elementary step CH3CH(CH3)O* → CH3C(CH3)O* + H* on the Al-terminated (110) surface of γ-TiAl by harmonic transition-state theory on rev-vdW-DF2 (remark: this method missed its lab check on barriers) => log10 of the forward rate constant in s⁻¹ (200 °C) -2.9, log10 of the forward rate constant in s⁻¹ (300 °C) -0.2, log10 of the forward rate constant in s⁻¹ (400 °C) 1.6, log10 of the backward rate constant in s⁻¹ (300 °C, per site at unit coverages) 0.2
isolated neutral P–Cr atom pair, lowest-energy state found, with respect to the isolated atoms by scalar-relativistic PBE0 (remark: not checked against measurements) => interaction energy (0.2 Å apart) 6982.4 eV, interaction energy (0.25 Å apart) 4472.4 eV, interaction energy (0.3 Å apart) 2963.4 eV, interaction energy (0.35 Å apart) 2008.6 eV, interaction energy (0.4 Å apart) 1410.2 eV, interaction energy (0.45 Å apart) 1023.1 eV
silicon (100) surface in the 2×1 reconstruction with one fluorine atom bonded to each dimer atom, surface F atom (bonded to Al of the adsorbate; 0.7 Å below the adsorbate-free surface's top heavy atom) beside reacted AlMe2Cl (split into CH3AlClF (with F from the slab, on F) and CH3 (on Si)), coverage = 0.85/nm2 by r²SCAN ΔSCF on r²SCAN+rVV10 geometries (remark: its lab check passed, but had no case like this; other products may be lower) => core-level F 1s binding energy (from the vacuum level of the adsorbate-free surface, calibrated to one measured line) 691.10 eV
a-Al2O3 slab with 7.2 surface OH per nm², reaction BuNH2 → C4H10N* + H* (by N-H scission; BuNH2 = butylamine), 1.11 nm² supercell, gas pressure 10 Pa by transition-state theory on optB88-vdW//r²SCAN+rVV10 (remark: r2SCAN+rVV10 missed its lab check on sticking probabilities; one patch of a glass that a learned potential made; the slab has a lower form; with estimated vibrations) => log10 of the rate constant of the reaction from the adsorbed state in s⁻¹ (250 °C) 0.9
diffusion of the Si self-interstitial along the coincidence interface of C54 TiSi2(001) with bcc Ta(110), matched at 6:15 surface cells, rotated by 10.7°, Ta strained by 1.6% and 0.2%, with a the shortest axis and c the longest by PBEsol (remark: the same calculation in r2SCAN missed its lab check; an idealized interface; metastable, as the host can rebuild around the defect; may depend on the cell's width) => migration barrier (along [110]) 1.15 eV, migration barrier (in the plane, perpendicular to [110]) 1.15 eV, migration barrier in the easiest direction minus the bulk's 1.06 eV, migration barrier in the easiest direction minus the bulk's, plus the segregation energy -0.84 eV
amorphous InGaZnO4 with 6.9 OH per nm², reaction O-SnBr3* + H2O → O-SnBr2(OH)* + HBr (co-reactant's ligand exchange; following O-H* + SnBr4 → O-SnBr3* + HBr; the grafted Sn is bonded to two O of the surface), 1.16 nm² cell by transition-state theory on HSE06-D3(BJ)//r²SCAN+rVV10 (remark: r2SCAN+rVV10 missed its lab check on barriers; a lower path may exist; one patch of a glass that a learned potential made; the barrier may be largely the molecule's release from another site; the products lie above the transition state; the saddle may be that of another motion) => log10 of the rate of crossing the barrier in s⁻¹ (from the gas at 1 Torr, per free site, 200 °C) -5.4, log10 of the rate of crossing the barrier in s⁻¹ (from the gas at 1 Torr, per free site, 300 °C) -3.9, log10 of the rate of crossing the barrier in s⁻¹ (from the gas at 1 Torr, per free site, 400 °C) -2.8, log10 of the rate constant of crossing the barrier in s⁻¹ (from the adsorbed state, 100 °C) -8.3, log10 of the rate constant of crossing the barrier in s⁻¹ (from the adsorbed state, 200 °C) -3.5, log10 of the rate constant of crossing the barrier in s⁻¹ (from the adsorbed state, 300 °C) -0.4
initially bare Ru(0001), after adsorbing 7.9 O per nm², removal of one surface atom as RuO4(g), 0.76 nm² cell by rev-vdW-DF2//r²SCAN+rVV10 (remark: not checked against measurements; an upper bound) => removal energy (at the easiest site found, with any ligands taken from the surface) 9.12 eV
aqueous H2O2 oxidation of the Ge-Si bond in a Ge(OSiH3)2(SiH3)-SiH3 cluster representing SiGe with a native oxide layer, reactants plus 3 explicit H2O, etchant conc. 1 M, multistep oxidative route by LC-ωPBE-D3(BJ)/SMD//B3LYP-D4 (remark: this method missed its lab check; the change with temperature is unreliable; ωB97M-V's barriers for Ge and SiGe are far above those from measured etch rates) => log10 of the Eyring rate per bond in s⁻¹ (80 °C, 1 mol/L of etchant) -5.6